At the r2SCAN level, TiFeSb [F-43m] shows a net moment of 0.33 μB/atom.

According to r2SCAN, TlAs [Cmcm] has an energy of formation of 0.01 eV/atom.

According to a calculation of effective masses (r2SCAN on HSE06's structure, without spin-orbit coupling), SrAcAlSnO6 [R3] has a mean hole mass of 1.82 mₑ, a density-of-states mass of the electrons of 0.39 mₑ, an electron mass in the lightest direction of 0.37 mₑ, an electron mass in the heaviest direction of 0.40 mₑ, an electrons' distance to the next band at their edge of 1.51 eV and a density-of-states mass of the holes of 5.24 mₑ.

According to PBEsol, ScP2O6F [I-42d] has a density of 2.72 g/cm³.

At the r2SCAN level, Tl2In2Te3 [R-3m] shows a volume of 37.5 Å³/atom.

At the r2SCAN level, Na2MgTiS4 [I-4] shows a change of the mean refractive index with pressure of 19.13 10⁻³ per GPa, a largest stress-optic coefficient of 65.07 per TPa, a largest acousto-optic figure of merit for longitudinal sound of 17.79 10⁻¹⁵ s³/kg and a largest Brillouin figure n⁷p²/ρv of 536.1 10⁻⁹ m² s/kg.

According to r2SCAN, Ba2Cd [I4/mmm] has a phonon-limited resistivity at 300 K of 39.6 μΩ cm.

According to r2SCAN, TcMn2B4 [Immm] has a net moment of 0.00 μB/atom.